Simulation summary

crystal & symmetry & case & functional & remark & result \\
\hline
ordered Ba$_{0.75}$Ca$_{0.25}$F$_{2}$ & I4/mmm, tetragonal & - & PBEsol+D3(BJ) & - & theoretical widest gap near the Fermi level 6.451 eV; theoretical gap between filled and empty levels 6.451 eV \\
Fe$_{3}$Co$_{2}$Pt(10$\bar{1}$0) surface & P$\bar{3}$m1, trigonal & 14.0 Å film & DFT-PBEsol & - & mean distance to the nearest neighbour 2.386 Å; distance between the film's outermost nuclei 12.53 Å; shortest distance between two atoms 2.251 Å \\
orthorhombic InS & - & $\mathrm{Sc_{In}}$ center, 1 in 16 & DFT-PBEsol & - & substitution energy -2.16 eV \\
Sc$_{5}$Pd$_{4}$Zn(110) surface & P4/mmm, tetragonal & 9.2 Å film & DFT-PBEsol & doubtful & density of states within about 0.2 eV of the Fermi level 0.683 states/eV per atom \\
Na2NbVS4 & P-6m2 & Mo substituting for V, 1 in 4 & DFT-r2SCAN & - & theoretical widest gap near the Fermi level 0.227 eV; theoretical gap between filled and empty levels 0.000 eV \\
MnFe$_{2}$Ni$_{3}$ & P4/nmm, tetragonal & - & DFT-HSE06 & - & theoretical band gap 0.00 eV \\
Ba$_{3}$Sc$_{2}$Bi$_{4}$(010) surface & C2/m, monoclinic & 9.9 Å film & HSEsol & doubtful: the k-mesh, or the interpolation on it, may be too coarse & ionization energy 3.83 eV \\
Mg2Hg2ZnS5 & Cm & Te substituting for S (next to 2 Hg, 1 Mg and 1 Zn), 1 in 15 & r2SCAN50 & - & theoretical widest gap near the Fermi level 4.446 eV; theoretical gap between filled and empty levels 4.446 eV \\
Ti$_{2}$Ta$_{2}$Zn(010) surface & Fmmm, orthorhombic & 8.7 Å film & DFT-r2SCAN & - & work function 4.43 eV \\
Y$_{2}$Pt$_{3}$AuAl$_{4}$ & P$\bar{4}$m2, tetragonal & - & DFT-r2SCAN & - & density of states within about 0.4 eV of the Fermi level 0.550 states/eV per atom \\
Pd$_{4}$AuCu & - & (110) surface slab, about 12 Å thick, with Cd for the outermost Au & DFT-PBEsol & - & density of states within about 0.2 eV of the Fermi level 1.270 states/eV per atom \\
Y$_{2}$Sb(100) surface & P4/nmm, tetragonal & 11.0 Å film & DFT-r2SCAN & - & work function 3.34 eV \\
Sr$_{2}$GeTe$_{4}$ & Ama2, orthorhombic & $\mathrm{v_{Te}}^{0}$ center (site 1 of 3), 28-atom cell & TPSSh & - & theoretical widest gap near the Fermi level 1.149 eV; theoretical gap between filled and empty levels 1.149 eV \\
TiTaNbIr & F-43m & - & DFT-PBEsol & - & volume 15.8 Å³ per atom \\
SrMg$_{9}$Ag$_{2}$ & P6/mmm, hexagonal & $\mathrm{In_{Ag}}$ center, 1 in 12 & DFT-r2SCAN & doubtful & substitution energy -0.13 eV \\
Pd4Cu5 & I4/mmm & (110) surface, 5.7 Å film & DFT-HSE06 & - & theoretical band gap 0.00 eV \\
TaNb$_{2}$Ru$_{3}$GeSi$_{2}$ & Amm2, orthorhombic & - & DFT-r2SCAN & - & volume 14.9 Å³ per atom \\
Sr$_{3}$RhC$_{3}$P$_{2}$N & Pm, monoclinic & - & CAM-B3LYP & - & theoretical band gap 2.72 eV \\
Hf$_{3}$ZrS$_{4}$Te$_{4}$ & Pm, monoclinic & atomically thin sheet, 2 layers & DFT (LDA) & - & density of states within about 0.2 eV of the Fermi level 0.152 states/eV per atom \\
VPd(110) surface & P4/mmm, tetragonal & 9.4 Å film & DFT (LDA) & - & work function 4.73 eV \\
NbFeIrNi & Pmmm, orthorhombic & $\mathrm{Pt_{Ni}}$ center, 1 in 8 & r2SCAN+rVV10 & doubtful: it includes the strain energy of another functional's geometry & substitution energy -0.57 eV \\
V$_{2}$CoPd & P4/mmm, tetragonal & - & DFT (LDA) & doubtful: it includes the strain energy of another functional's geometry & formation energy -0.21 eV per atom \\
CsCuS & Cmcm & Cl substituting for S, 1 in 12 & DFT-PBEsol & doubtful & net spin moment of the cell 0.249 μB; largest spin moment on one atom 0.009 μB \\
AgIn$_{3}$ & Pm$\bar{3}$m, cubic & $\mathrm{Sn_{In}}$ center (10-fold site), 1 in 18 & DFT (LDA) & - & density of states within about 0.4 eV of the Fermi level 0.400 states/eV per atom \\
SrCaBi6 & P4/mmm & - & EV93 & doubtful & density of states within about 0.4 eV of the Fermi level 0.540 states/eV per atom \\
TaPt & P4/mmm & (110) surface, 13.8 Å film & DFT (LDA) & - & density of states within about 0.2 eV of the Fermi level 0.813 states/eV per atom \\
Cs$_{2}$NiH$_{4}$ & I4/mmm, tetragonal & - & DFT (LDA) & - & elastic constant C13 14.21 GPa; elastic constant C33 36.45 GPa; elastic constant C44 7.57 GPa; Poisson's ratio (Hill average) 0.379; longitudinal speed of sound in a polycrystal 2.419 km/s; transverse speed of sound in a polycrystal 1.069 km/s \\
Zr$_{3}$MoC$_{2}$N$_{2}$(010) surface & Cm, monoclinic & 8.0 Å film & DFT-r2SCAN & - & mean distance to the nearest neighbour 2.098 Å; distance between the film's outermost nuclei 6.521 Å; shortest distance between two atoms 1.868 Å \\
CaFe$_{6}$Ge$_{6}$ & P6/mmm, hexagonal & $\mathrm{Ru_{Fe}}$ center, 1 in 18 & DFT-PBEsol & doubtful & lattice constant a 5.015 Å; lattice constant c 8.013 Å; mean distance from the doped site to its 10 nearest neighbours 2.571 Å; change in volume per atom 1.157 % \\
Pd$_{2}$AuZn(110) surface & Fm$\bar{3}$m, cubic & 8.8 Å film & DFT-PBEsol & - & surface energy 1.37 J/m² \\
BaCuSi(100) surface & P4/nmm, tetragonal & 6.2 Å film & rVV10 & doubtful: it includes the strain energy of another functional's geometry & surface energy 0.70 J/m² \\
Hf4GeC2Bi & P-6m2 & neutral C vacancy, 32-atom cell, from the pure elements & DFT-HSE06 & doubtful: it includes the strain energy of another functional's geometry & formation energy 3.36 eV \\